compound, space group, system, method, remark, result
ordered W0.5Mo0.5S2, "Cmm2, No. 35", H interstitial (H_i), r2SCAN+rVV10 with HSE06 band edges, -, "E_ZPL (hole capture, initial charge 0) 0.91 eV; relaxation energy for hole capture in charge state 0 0.40 eV; ⟨ħω⟩ (h⁺ capture, initial q = 0) 54 meV; lower limit of the Huang-Rhys parameter for hole capture at q = 0 7.4; classical barrier ΔE_b for non-radiative hole capture in the 0 charge state 0.16 eV; luminescence band maximum for radiative capture of a hole by the defect with charge 0 0.50 eV"
Ge-I, -, Si–vacancy pair (SiGe–VGe), DFT-HSE06, -, "binding energy (Si_Ge^× + V_Ge^× → (Si_Ge-V_Ge)^×, energy cost of separating the pair) -0.21 eV; binding energy (Si_Ge^× + V_Ge′ → (Si_Ge-V_Ge)′, energy cost of separating the pair) -0.24 eV; binding energy (Si_Ge^× + V_Ge′′ → (Si_Ge-V_Ge)′′, energy cost of separating the pair) -0.26 eV; binding energy (Si_Ge^× + V_Ge′′′ → (Si_Ge-V_Ge)′′′, energy cost of separating the pair) -0.23 eV"
ordered CdTe0.25Se0.25S0.5, "I-42m, No. 121", H interstitial (H_i), r2SCAN+rVV10 with HSE06 band edges, -, transition level (+/-) above E_v 1.45 eV; transition level (+/-) below E_c 0.14 eV
Mg2V2O7, P-1, "V on Mg's site, site 2i at 0.07 0.29 0.58", DD-RSH-CAM, further charges may be stable, triple donor level (3+/2+) above E_v 0.90 eV; triple donor level (3+/2+) below E_c 5.64 eV; double donor level (2+/+) above E_v 2.32 eV; double donor level (2+/+) below E_c 4.23 eV; donor level (+/0) above E_v 2.97 eV; donor level (+/0) below E_c 3.58 eV
Ca2TiSnSi2O10, P-1, Al on Ti's site, r2SCAN with HSE06 band edges, -, "spectral width of the emission at T = 300 K (e⁻ capture, initial q = 0) 0.75 eV"
δ-AuSn, "P63/mmc, No. 194", dilute Ge dopant, DFT-r2SCAN, it replaces Sn; with a chemical potential of -0.26 eV for the replaced atom, heat of solution ΔH_sol from the pure element 0.34 eV
Ga1 In1 O4 Zn1, "R3m, No. 160", Ga-site Zr (ZrGa), DFT-HSE06, further charges may be stable, donor level (+/0) above E_v 3.00 eV; donor level (+/0) below E_c 0.03 eV
AgTeO2(NO3), Pbcn, "(100) surface, ending in O over O and AgTeON, from the bulk band edges", DFT-HSE06, -, ionisation energy 7.6 eV
Ac1 Cl3, "P63/m, No. 176", Ac-site Hf (HfAc), r2SCAN+rVV10 with HSE06 band edges, further charges may be stable, unpaired-electron count n_unp at a net charge of +1 0.00; unpaired-electron count n_unp at a net charge of 0 1; unpaired-electron count n_unp at a net charge of -1 2
N1 Ti1 Zr3, "C2/m, No. 12", "(1 1 0) face, N-terminated, with Ti beneath and, on the other side, Zr-terminated, with Zr, Zr and Zr beneath", DFT-r2SCAN, -, surface energy γ̄ (mean of top and bottom surfaces) 1.95 J m⁻²; mean direction-averaged surface stress (tensile positive) 1.3 N/m
CaCu5-type SrPt5, -, "(10-10) face, terminated by half a plane of SrPt, with Pt beneath", DFT-r2SCAN, -, "Sr surface-atom displacement along the outward normal, referenced to the slab center -0.33 Å; Pt surface-atom displacement along the outward normal, referenced to the slab center -0.15 Å"
PtZn2Ga, P63/mmc, "(10-10) surface, ending in half a plane of Ga over PtZn2", DFT-r2SCAN, -, directionally averaged tensile surface stress 1.9 N/m
ferroelectric LiNbO3, R3c, As on Nb's site, r2SCAN with HSE06 band edges, -, transition level (4+/+) above E_v 1.14 eV; transition level (4+/+) below E_c 3.90 eV; donor level (+/0) above E_v 1.22 eV; donor level (+/0) below E_c 3.82 eV; transition level (0/2-) above E_v 3.70 eV; transition level (0/2-) below E_c 1.33 eV
Si1 Ta2 V3, "P63/mmc, No. 194", "(11-20) face, terminated by half a plane of V, with Ta2VSi beneath", DFT-r2SCAN, -, surface formation energy 2.7 J m⁻²
C1 Ce1 Cr2 Si2, "P4/mmm, No. 123", "(1 0 0) face, CeCrC-terminated, with CrSi2 beneath and, on the other side, CrSi2-terminated, with CeCrC beneath", DFT-r2SCAN, -, surface energy γ̄ (mean of top and bottom surfaces) 1.76 J m⁻²; mean direction-averaged surface stress (tensile positive) 1.5 N/m
MnFe3Al2, Cmmm, "(010) surface, ending in FeAl over MnFe", DFT-r2SCAN, -, directionally averaged tensile surface stress 1.3 N/m
FeAs4, C2221, "P on As's site, site 8c at 0.22 0.48 0.7, in the growth that favours it most", r2SCAN with HSE06 band edges, -, defect formation energy of the 0 charge state for E_F at the valence band edge 0.25 eV
O5 S1 Ti1, "C2/c, No. 15", "neutral O vacancy (VO), 8f site at (0.22, 0.03, 0.67), O-rich conditions", DFT-r2SCAN, -, unrelaxed formation energy E_f 3.07 eV; change in total magnetization 0.0 μB
HgBeS2, Pna21, "(110) surface, ending in BeS over BeS, from the bulk band edges", DFT-r2SCAN, -, ionisation energy 6.3 eV
As1 In1 Se3, "C2/m, No. 12", Se-on-As antisite (SeAs), r2SCAN+rVV10 with HSE06 band edges, further charges may be stable, ZPL of the conduction-band-to-defect transition (initial charge state 0) 0.34 eV; reorganization energy for electron capture by the q = 0 defect 0.26 eV; avg. phonon energy (e⁻ capture at q = 0) 15 meV; lower bound on the HR factor for electron capture at charge 0 17.1; classical activation energy for non-radiative electron capture by a centre of charge 0 0.01 eV
Br6 Na3 Sm1, "R-3, No. 148", Sm-site Zr (ZrSm), r2SCAN+rVV10 with HSE06 band edges, -, "E_ZPL (hole capture, initial charge 0) 3.31 eV; relaxation energy for hole capture in charge state 0 0.67 eV; ⟨ħω⟩ (h⁺ capture, initial q = 0) 22 meV; lower limit of the Huang-Rhys parameter for hole capture at q = 0 30.0; classical barrier ΔE_b for non-radiative hole capture in the 0 charge state 2.60 eV; luminescence band maximum for radiative capture of a hole by the defect with charge 0 2.64 eV"
BiHgN, P-1, "(011) surface, ending in Hg (out of BiHg) over N and, on the other side, ending in Bi (out of BiHg) over Hg", r2SCAN+rVV10, -, surface energy γ̄ (mean of top and bottom surfaces) 0.21 J m⁻²; mean direction-averaged surface stress (tensile positive) 0.3 N/m
La4HfN5, I4, "(110) surface, ending in La over N", DFT-r2SCAN, -, work function Φ 1.5 eV
Be2 Se3 Zn1, "Cc, No. 9", "Zn-site Gd (GdZn), growth conditions giving the lowest defect formation energy", r2SCAN with HSE06 band edges, -, defect formation energy of the +1 charge state for E_F at the valence band edge 0.48 eV; defect formation energy of the 0 charge state for E_F at the valence band edge 3.29 eV; defect formation energy of the -1 charge state for E_F at the valence band edge 6.36 eV; defect formation energy of the -2 charge state for E_F at the valence band edge 10.20 eV; defect formation energy of the -3 charge state for E_F at the valence band edge 13.96 eV
Sr6ZrO8, Fm-3m, Li on Sr's site, r2SCAN with HSE06 band edges, -, "spectral width of the emission at T = 300 K (e⁻ capture, initial q = 0) 0.63 eV"
o'-P2O5, -, "O-site C (CO), Wyckoff 8d, x = 0.13, y = 0.0, z = 0.29", r2SCAN+rVV10 with HSE06 band edges, -, unpaired-electron count n_unp at a net charge of +2 0.00; unpaired-electron count n_unp at a net charge of +1 1; unpaired-electron count n_unp at a net charge of 0 0.00; unpaired-electron count n_unp at a net charge of -1 1; unpaired-electron count n_unp at a net charge of -2 0.00
ordered ZnTe0.5Se0.5, "Cm, No. 8", "(3 0 -1) face, Zn-terminated, with Zn3Te2Se2 beneath, from the bulk band edges", DFT-HSE06, -, E_vac − E_CBM 3.7 eV
As4 Ga4 Hg1 Se1, "R3m, No. 160", Hg-site La (LaHg), DFT-HSE06, -, donor level (+/0) above E_v 0.98 eV; donor level (+/0) below E_c 0.00 eV
Nb4VS8, P63/mmc, "neutral V vacancy, V-rich", DFT-r2SCAN, -, unrelaxed formation energy E_f 3.40 eV; change in total magnetization -2.3 μB
β-NaFeO2-type MgSnN2, -, "N vacancy (VN), 4a position with (x, y, z) = (0.09, 0.13, 0.38)", r2SCAN with HSE06 band edges, -, ZPL of the conduction-band-to-defect transition (initial charge state +2) 2.08 eV; reorganization energy for electron capture by the q = +2 defect 0.56 eV; avg. phonon energy (e⁻ capture at q = +2) 41 meV; lower bound on the HR factor for electron capture at charge +2 13.8; classical activation energy for non-radiative electron capture by a centre of charge +2 1.02 eV; peak emission energy E_em for electron capture at charge +2 (if radiative) 1.51 eV
Ag1 Au1 Ba4 O6, "Cmcm, No. 63", "(1 0 0) face, O-terminated, with O and 2 Ba beneath, from the bulk band edges", DFT-r2SCAN, -, ionisation energy 2.9 eV
orthorhombic BaSi2, -, "(0 0 1) face, Ba-terminated, with 2 Si beneath, from the bulk band edges", DFT-r2SCAN, -, ionisation energy 3.1 eV